DFT results

A neutral Te-site vacancy (site 5 of 6) in MgCdZn4Te6 (No. 25) (24-atom host supercell, chemical potentials taken from the elemental phases) was studied in DFT (PBEsol), where its defect formation enthalpy ΔH_f equals 2.8 eV.